Calculated properties

With r²SCAN with spin–orbit coupling, we obtain for Ti2GeO6 (P42/mnm) a undoped conductivity over relaxation time (a, 900 K) of 9.2e-05 ×10¹⁸ per Ω m s and a undoped conductivity over relaxation time (c, 900 K) of 0.00019 ×10¹⁸ per Ω m s.
With r²SCAN with spin–orbit coupling, we obtain for RbCu$_2$TaTe$_4$ (Ama2) (remark: The undoped crystal's own electrons and holes change the coefficient by 10 μV/K or more up to 10¹⁸ per cm³ at 900 K, and the second set's often at heavier doping and lower temperature too. Those values hang on the gap, and on giving electrons and holes the same relaxation time. r2SCAN usually makes a gap too narrow. HSE06 gives these bands a gap of 1.70 eV) a undoped conductivity over relaxation time (900 K) of 0.0036 ×10¹⁸ per Ω m s.
Calculations on Hf$_2$TiPd$_4$As$_4$ (Pm) with HSE06 with spin–orbit coupling yield a undoped conductivity over relaxation time (third, 300 K) of 6.1 ×10¹⁸ per Ω m s, a undoped conductivity over relaxation time (third, 600 K) of 7.1 ×10¹⁸ per Ω m s and a undoped conductivity over relaxation time (third, 900 K) of 8.6 ×10¹⁸ per Ω m s.
With r²SCAN with spin–orbit coupling, we obtain for Sr$_2$CuZn$_2$P$_3$ (P6$_3$/mmc) (remark: The undoped crystal's own electrons and holes change the coefficient by 10 μV/K or more up to 10¹⁹ per cm³ at 600 K and up to 10²⁰ at 900 K, and the second set's often at heavier doping and lower temperature too. Those values hang on the gap, and on giving electrons and holes the same relaxation time. r2SCAN usually makes a gap too narrow. HSE06 gives these bands a gap of 0.81 eV) a undoped conductivity over relaxation time (300 K) of 0.0030 ×10¹⁸ per Ω m s, a undoped conductivity over relaxation time (600 K) of 0.28 ×10¹⁸ per Ω m s and a undoped conductivity over relaxation time (900 K) of 1.6 ×10¹⁸ per Ω m s.
Calculations on monoclinic silver(II) oxide with r²SCAN with spin–orbit coupling (remark: The undoped crystal's own electrons and holes change the coefficient by 10 μV/K or more up to 10¹⁹ per cm³ at 300 K, up to 10²⁰ at 600 K and up to 10²¹ at 900 K, and the second set's often at heavier doping and lower temperature too. Those values, of which some even have their sign reversed, hang on the gap, and on giving electrons and holes the same relaxation time. r2SCAN usually makes a gap too narrow. HSE06 gives these bands a gap of 0.84 eV) yield a undoped conductivity over relaxation time (best conducting, 300 K) of 0.46 ×10¹⁸ per Ω m s, a undoped conductivity over relaxation time (best conducting, 600 K) of 6.5 ×10¹⁸ per Ω m s, a undoped conductivity over relaxation time (best conducting, 900 K) of 19 ×10¹⁸ per Ω m s, a undoped conductivity over relaxation time (second, 300 K) of 0.19 ×10¹⁸ per Ω m s, a undoped conductivity over relaxation time (second, 600 K) of 2.6 ×10¹⁸ per Ω m s and a undoped conductivity over relaxation time (second, 900 K) of 7.9 ×10¹⁸ per Ω m s.
Calculations on YPt$_2$B (P6$_2$22) with r²SCAN with spin–orbit coupling (remark: The undoped crystal's own electrons and holes change the coefficient by 10 μV/K or more up to 10²¹ per cm³ at 300 K, up to 10²¹ at 600 K and up to 10²¹ at 900 K, and the second set's often at heavier doping and lower temperature too. Those values, of which some even have their sign reversed, hang on the overlap, and on giving electrons and holes the same relaxation time. r2SCAN can close a real gap. HSE06 gives these bands no gap) yield a undoped conductivity over relaxation time (300 K) of 38 ×10¹⁸ per Ω m s, a undoped conductivity over relaxation time (600 K) of 43 ×10¹⁸ per Ω m s and a undoped conductivity over relaxation time (900 K) of 50 ×10¹⁸ per Ω m s.
Calculations on Sr2GaGeP (P21/m) with r²SCAN with spin–orbit coupling (remark: The undoped crystal's own electrons and holes change the coefficient by 10 μV/K or more up to 10¹⁸ per cm³ at 300 K, up to 10¹⁹ at 600 K and up to 10²⁰ at 900 K, and the second set's often at heavier doping and lower temperature too. Those values hang on the gap, and on giving electrons and holes the same relaxation time. r2SCAN usually makes a gap too narrow. HSE06 gives these bands a gap of 0.39 eV) yield a undoped conductivity over relaxation time (third, 300 K) of 0.062 ×10¹⁸ per Ω m s, a undoped conductivity over relaxation time (third, 600 K) of 0.56 ×10¹⁸ per Ω m s and a undoped conductivity over relaxation time (third, 900 K) of 1.4 ×10¹⁸ per Ω m s.
With r²SCAN with spin–orbit coupling, we obtain for PtSi3As2 (P1) (remark: The undoped crystal's own electrons and holes change the coefficient by 10 μV/K or more up to 10¹⁸ per cm³ at 600 K and up to 10¹⁹ at 900 K, and the second set's often at heavier doping and lower temperature too. Those values, of which some even have their sign reversed, hang on the gap, and on giving electrons and holes the same relaxation time. r2SCAN usually makes a gap too narrow. HSE06 gives these bands a gap of 0.76 eV) a undoped conductivity over relaxation time (best conducting, 300 K) of 0.00015 ×10¹⁸ per Ω m s, a undoped conductivity over relaxation time (best conducting, 600 K) of 0.068 ×10¹⁸ per Ω m s, a undoped conductivity over relaxation time (best conducting, 900 K) of 0.70 ×10¹⁸ per Ω m s, a undoped conductivity over relaxation time (second, 300 K) of 0.00011 ×10¹⁸ per Ω m s, a undoped conductivity over relaxation time (second, 600 K) of 0.047 ×10¹⁸ per Ω m s and a undoped conductivity over relaxation time (second, 900 K) of 0.47 ×10¹⁸ per Ω m s.
Calculations on Mg2Mo3O8 (P63mc) with HSE06 with spin–orbit coupling yield a undoped conductivity over relaxation time (a, 900 K) of 0.00020 ×10¹⁸ per Ω m s and a undoped conductivity over relaxation time (c, 900 K) of 3.2e-05 ×10¹⁸ per Ω m s.
With r²SCAN with spin–orbit coupling, we obtain for InGa$_2$As$_3$ (Cc) (remark: The undoped crystal's own electrons and holes change the coefficient by 10 μV/K or more up to 10¹⁸ per cm³ at 900 K, and the second set's often at heavier doping and lower temperature too. Those values hang on the gap, and on giving electrons and holes the same relaxation time. r2SCAN usually makes a gap too narrow. HSE06 gives these bands a gap of 0.91 eV) a undoped conductivity over relaxation time (300 K) of 1.9e-05 ×10¹⁸ per Ω m s, a undoped conductivity over relaxation time (600 K) of 0.013 ×10¹⁸ per Ω m s and a undoped conductivity over relaxation time (900 K) of 0.14 ×10¹⁸ per Ω m s.
Calculations on AuSn$_2$As$_3$ (Cc) with r²SCAN with spin–orbit coupling (remark: The undoped crystal's own electrons and holes change the coefficient by 10 μV/K or more up to 10²⁰ per cm³ at 300 K, up to 10²⁰ at 600 K and up to 10²¹ at 900 K, and the second set's often at heavier doping and lower temperature too. Those values, of which some even have their sign reversed, hang on the overlap, and on giving electrons and holes the same relaxation time. r2SCAN can close a real gap. HSE06 gives these bands no gap) yield a undoped conductivity over relaxation time (third, 300 K) of 17 ×10¹⁸ per Ω m s, a undoped conductivity over relaxation time (third, 600 K) of 21 ×10¹⁸ per Ω m s and a undoped conductivity over relaxation time (third, 900 K) of 28 ×10¹⁸ per Ω m s.
With r²SCAN with spin–orbit coupling, we obtain for Nd$_2$Ti$_2$O$_5$S$_2$ (I4/mmm) (remark: The undoped crystal's own electrons and holes change the coefficient by 10 μV/K or more up to 10¹⁸ per cm³ at 900 K, and the second set's often at heavier doping and lower temperature too. Those values hang on the gap, and on giving electrons and holes the same relaxation time. r2SCAN usually makes a gap too narrow. In the DFT code and without spin-orbit coupling, HSE06 gives these bands a gap of 2.02 eV) a undoped conductivity over relaxation time (a, 600 K) of 0.00024 ×10¹⁸ per Ω m s, a undoped conductivity over relaxation time (a, 900 K) of 0.014 ×10¹⁸ per Ω m s, a undoped conductivity over relaxation time (c, 600 K) of 1.5e-06 ×10¹⁸ per Ω m s and a undoped conductivity over relaxation time (c, 900 K) of 0.00021 ×10¹⁸ per Ω m s.
With r²SCAN with spin–orbit coupling, we obtain for Ag$_2$Bi$_2$O$_2$SeS (P4mm) (remark: The undoped crystal's own electrons and holes change the coefficient by 10 μV/K or more up to 10¹⁸ per cm³ at 600 K and up to 10¹⁹ at 900 K, and the second set's often at heavier doping and lower temperature too. Those values, of which some even have their sign reversed, hang on the gap, and on giving electrons and holes the same relaxation time. r2SCAN usually makes a gap too narrow. HSE06 gives these bands a gap of 0.92 eV) a undoped conductivity over relaxation time (300 K) of 4.4e-05 ×10¹⁸ per Ω m s, a undoped conductivity over relaxation time (600 K) of 0.028 ×10¹⁸ per Ω m s and a undoped conductivity over relaxation time (900 K) of 0.31 ×10¹⁸ per Ω m s.
With r²SCAN with spin–orbit coupling, we obtain for HoMgIn (P$\bar{6}$2m) (remark: The undoped crystal's own electrons and holes change the coefficient by 10 μV/K or more up to 10²⁰ per cm³ at 300 K, up to 10²¹ at 600 K and up to 10²¹ at 900 K, and the second set's often at heavier doping and lower temperature too. Those values, of which some even have their sign reversed, hang on the overlap, and on giving electrons and holes the same relaxation time. r2SCAN can close a real gap. In the DFT code and without spin-orbit coupling, HSE06 gives these bands no gap) a undoped conductivity over relaxation time (a, 300 K) of 46 ×10¹⁸ per Ω m s, a undoped conductivity over relaxation time (a, 600 K) of 47 ×10¹⁸ per Ω m s, a undoped conductivity over relaxation time (a, 900 K) of 50 ×10¹⁸ per Ω m s, a undoped conductivity over relaxation time (c, 300 K) of 110 ×10¹⁸ per Ω m s, a undoped conductivity over relaxation time (c, 600 K) of 110 ×10¹⁸ per Ω m s and a undoped conductivity over relaxation time (c, 900 K) of 110 ×10¹⁸ per Ω m s.
With HSE06 with spin–orbit coupling, we obtain for indium monosulfide (R$\bar{3}$m) a undoped conductivity over relaxation time (900 K) of 0.00021 ×10¹⁸ per Ω m s.
Calculations on Ba2ZrTaS6 (P21/c) with HSE06 with spin–orbit coupling yield a undoped conductivity over relaxation time (best conducting, 300 K) of 220 ×10¹⁸ per Ω m s, a undoped conductivity over relaxation time (best conducting, 600 K) of 220 ×10¹⁸ per Ω m s, a undoped conductivity over relaxation time (best conducting, 900 K) of 220 ×10¹⁸ per Ω m s, a undoped conductivity over relaxation time (second, 300 K) of 220 ×10¹⁸ per Ω m s, a undoped conductivity over relaxation time (second, 600 K) of 220 ×10¹⁸ per Ω m s and a undoped conductivity over relaxation time (second, 900 K) of 210 ×10¹⁸ per Ω m s.
Calculations on Ba$_2$ZrTiS$_6$ (R$\bar{3}$m) with r²SCAN with spin–orbit coupling (remark: The undoped crystal's own electrons and holes change the coefficient by 10 μV/K or more up to 10¹⁸ per cm³ at 300 K, up to 10¹⁹ at 600 K and up to 10²⁰ at 900 K, and the second set's often at heavier doping and lower temperature too. Those values, of which some even have their sign reversed, hang on the gap, and on giving electrons and holes the same relaxation time. r2SCAN usually makes a gap too narrow. HSE06 gives these bands a gap of 0.64 eV) yield a undoped conductivity over relaxation time (a, 300 K) of 0.041 ×10¹⁸ per Ω m s, a undoped conductivity over relaxation time (a, 600 K) of 0.54 ×10¹⁸ per Ω m s, a undoped conductivity over relaxation time (a, 900 K) of 1.7 ×10¹⁸ per Ω m s, a undoped conductivity over relaxation time (c, 300 K) of 0.038 ×10¹⁸ per Ω m s, a undoped conductivity over relaxation time (c, 600 K) of 0.56 ×10¹⁸ per Ω m s and a undoped conductivity over relaxation time (c, 900 K) of 1.8 ×10¹⁸ per Ω m s.
Calculations on BiCuW$_2$O$_8$ (P$\bar{1}$) with r²SCAN with spin–orbit coupling (remark: The undoped crystal's own electrons and holes change the coefficient by 10 μV/K or more up to 10¹⁸ per cm³ at 600 K and up to 10¹⁹ at 900 K, and the second set's often at heavier doping and lower temperature too. Those values, of which some even have their sign reversed, hang on the gap, and on giving electrons and holes the same relaxation time. r2SCAN usually makes a gap too narrow. HSE06 gives these bands a gap of 1.81 eV; The holes are so heavy that they may hop rather than move in bands, which the calculation assumes) yield a undoped conductivity over relaxation time (600 K) of 0.0018 ×10¹⁸ per Ω m s and a undoped conductivity over relaxation time (900 K) of 0.053 ×10¹⁸ per Ω m s.
With r²SCAN with spin–orbit coupling, we obtain for BiSiTe$_3$ (P$\bar{3}$1m) (remark: The undoped crystal's own electrons and holes change the coefficient by 10 μV/K or more up to 10¹⁹ per cm³ at 600 K and up to 10¹⁹ at 900 K, and the second set's often at heavier doping and lower temperature too. Those values, of which some even have their sign reversed, hang on the gap, and on giving electrons and holes the same relaxation time. r2SCAN usually makes a gap too narrow. HSE06 gives these bands a gap of 0.34 eV) a undoped conductivity over relaxation time (300 K) of 0.0058 ×10¹⁸ per Ω m s, a undoped conductivity over relaxation time (600 K) of 0.20 ×10¹⁸ per Ω m s and a undoped conductivity over relaxation time (900 K) of 0.85 ×10¹⁸ per Ω m s.
With HSE06 with spin–orbit coupling, we obtain for BiAsTe$_3$ (P2$_1$/m) a undoped conductivity over relaxation time (best conducting, 300 K) of 0.0024 ×10¹⁸ per Ω m s, a undoped conductivity over relaxation time (best conducting, 600 K) of 0.31 ×10¹⁸ per Ω m s, a undoped conductivity over relaxation time (best conducting, 900 K) of 1.9 ×10¹⁸ per Ω m s, a undoped conductivity over relaxation time (second, 300 K) of 0.0022 ×10¹⁸ per Ω m s, a undoped conductivity over relaxation time (second, 600 K) of 0.31 ×10¹⁸ per Ω m s and a undoped conductivity over relaxation time (second, 900 K) of 1.8 ×10¹⁸ per Ω m s.
Calculations on Ba$_2$SrCa$_3$Te$_6$ (C2/m) with r²SCAN with spin–orbit coupling yield a undoped conductivity over relaxation time (best conducting, 900 K) of 0.00035 ×10¹⁸ per Ω m s, a undoped conductivity over relaxation time (second, 900 K) of 0.00034 ×10¹⁸ per Ω m s and a undoped conductivity over relaxation time (third, 900 K) of 0.00032 ×10¹⁸ per Ω m s.
Calculations on BaAgSeF (P4/nmm) with r²SCAN with spin–orbit coupling yield a undoped conductivity over relaxation time (a, 900 K) of 0.00020 ×10¹⁸ per Ω m s and a undoped conductivity over relaxation time (c, 900 K) of 0.00010 ×10¹⁸ per Ω m s.
With r²SCAN with spin–orbit coupling, we obtain for CuGaTeSe (Cc) (remark: The undoped crystal's own electrons and holes change the coefficient by 10 μV/K or more up to 10¹⁹ per cm³ at 900 K, and the second set's often at heavier doping and lower temperature too. Those values hang on the gap, and on giving electrons and holes the same relaxation time. r2SCAN usually makes a gap too narrow. HSE06 gives these bands a gap of 1.26 eV) a undoped conductivity over relaxation time (best conducting, 300 K) of 6.9e-06 ×10¹⁸ per Ω m s, a undoped conductivity over relaxation time (best conducting, 600 K) of 0.0082 ×10¹⁸ per Ω m s, a undoped conductivity over relaxation time (best conducting, 900 K) of 0.11 ×10¹⁸ per Ω m s, a undoped conductivity over relaxation time (second, 300 K) of 6.2e-06 ×10¹⁸ per Ω m s, a undoped conductivity over relaxation time (second, 600 K) of 0.0073 ×10¹⁸ per Ω m s and a undoped conductivity over relaxation time (second, 900 K) of 0.10 ×10¹⁸ per Ω m s.
Calculations on HfZr$_2$Pd$_4$Sb$_4$ (I$\bar{4}$2m) with HSE06 with spin–orbit coupling yield a undoped conductivity over relaxation time (600 K) of 0.0026 ×10¹⁸ per Ω m s and a undoped conductivity over relaxation time (900 K) of 0.071 ×10¹⁸ per Ω m s.
With r²SCAN with spin–orbit coupling, we obtain for Sn$_3$GeO$_8$ (Immm) a undoped conductivity over relaxation time (a, 900 K) of 9.5e-05 ×10¹⁸ per Ω m s, a undoped conductivity over relaxation time (b, 900 K) of 8.5e-05 ×10¹⁸ per Ω m s and a undoped conductivity over relaxation time (c, 900 K) of 8e-05 ×10¹⁸ per Ω m s.
With HSE06 with spin–orbit coupling, we obtain for Ge$_4$Se$_3$S (Pmn2$_1$) a undoped conductivity over relaxation time (a, 600 K) of 0.00032 ×10¹⁸ per Ω m s, a undoped conductivity over relaxation time (a, 900 K) of 0.024 ×10¹⁸ per Ω m s, a undoped conductivity over relaxation time (b, 600 K) of 0.00018 ×10¹⁸ per Ω m s, a undoped conductivity over relaxation time (b, 900 K) of 0.014 ×10¹⁸ per Ω m s, a undoped conductivity over relaxation time (c, 600 K) of 0.00012 ×10¹⁸ per Ω m s and a undoped conductivity over relaxation time (c, 900 K) of 0.0093 ×10¹⁸ per Ω m s.
With r²SCAN with spin–orbit coupling, we obtain for NaCdSb (Pnma) (remark: The undoped crystal's own electrons and holes change the coefficient by 10 μV/K or more up to 10¹⁸ per cm³ at 300 K, up to 10¹⁹ at 600 K and up to 10²⁰ at 900 K, and the second set's often at heavier doping and lower temperature too. Those values, of which some even have their sign reversed, hang on the gap, and on giving electrons and holes the same relaxation time. r2SCAN usually makes a gap too narrow. HSE06 gives these bands a gap of 0.43 eV) a undoped conductivity over relaxation time (a, 300 K) of 0.0061 ×10¹⁸ per Ω m s, a undoped conductivity over relaxation time (a, 600 K) of 0.15 ×10¹⁸ per Ω m s, a undoped conductivity over relaxation time (a, 900 K) of 0.65 ×10¹⁸ per Ω m s, a undoped conductivity over relaxation time (b, 300 K) of 0.020 ×10¹⁸ per Ω m s, a undoped conductivity over relaxation time (b, 600 K) of 0.63 ×10¹⁸ per Ω m s and a undoped conductivity over relaxation time (b, 900 K) of 2.4 ×10¹⁸ per Ω m s.
Calculations on AgIn5S8 (F-43m) with r²SCAN with spin–orbit coupling (remark: The undoped crystal's own electrons and holes change the coefficient by 10 μV/K or more up to 10¹⁹ per cm³ at 600 K and up to 10²⁰ at 900 K, and the second set's often at heavier doping and lower temperature too. Those values, of which some even have their sign reversed, hang on the gap, and on giving electrons and holes the same relaxation time. r2SCAN usually makes a gap too narrow. HSE06 gives these bands a gap of 0.95 eV) yield a undoped conductivity over relaxation time (300 K) of 0.0014 ×10¹⁸ per Ω m s, a undoped conductivity over relaxation time (600 K) of 0.22 ×10¹⁸ per Ω m s and a undoped conductivity over relaxation time (900 K) of 1.2 ×10¹⁸ per Ω m s.
With HSE06 with spin–orbit coupling, we obtain for Cd$_3$ZnSe$_4$ (P$\bar{4}$3m) a undoped conductivity over relaxation time (900 K) of 0.00032 ×10¹⁸ per Ω m s.
With r²SCAN with spin–orbit coupling, we obtain for ZnSnSbP (Cc) (remark: The undoped crystal's own electrons and holes change the coefficient by 10 μV/K or more up to 10¹⁸ per cm³ at 600 K and up to 10¹⁹ at 900 K, and the second set's often at heavier doping and lower temperature too. Those values hang on the gap, and on giving electrons and holes the same relaxation time. r2SCAN usually makes a gap too narrow. HSE06 gives these bands a gap of 0.91 eV) a undoped conductivity over relaxation time (third, 300 K) of 1.4e-05 ×10¹⁸ per Ω m s, a undoped conductivity over relaxation time (third, 600 K) of 0.0084 ×10¹⁸ per Ω m s and a undoped conductivity over relaxation time (third, 900 K) of 0.12 ×10¹⁸ per Ω m s.
With HSE06 with spin–orbit coupling, we obtain for ruthenium diboride (Pmmn) a undoped conductivity over relaxation time (a, 300 K) of 180 ×10¹⁸ per Ω m s, a undoped conductivity over relaxation time (a, 600 K) of 190 ×10¹⁸ per Ω m s, a undoped conductivity over relaxation time (a, 900 K) of 190 ×10¹⁸ per Ω m s, a undoped conductivity over relaxation time (b, 300 K) of 470 ×10¹⁸ per Ω m s, a undoped conductivity over relaxation time (b, 600 K) of 470 ×10¹⁸ per Ω m s and a undoped conductivity over relaxation time (b, 900 K) of 470 ×10¹⁸ per Ω m s.
Calculations on PtSe$_4$ (P2$_1$/c) with r²SCAN with spin–orbit coupling (remark: The undoped crystal's own electrons and holes change the coefficient by 10 μV/K or more up to 10²¹ per cm³ at 300 K, up to 10²¹ at 600 K and up to 10²¹ at 900 K, and the second set's often at heavier doping and lower temperature too. Those values, of which some even have their sign reversed, hang on the overlap, and on giving electrons and holes the same relaxation time. r2SCAN can close a real gap. HSE06 gives these bands no gap) yield a undoped conductivity over relaxation time (300 K) of 43 ×10¹⁸ per Ω m s, a undoped conductivity over relaxation time (600 K) of 46 ×10¹⁸ per Ω m s and a undoped conductivity over relaxation time (900 K) of 50 ×10¹⁸ per Ω m s.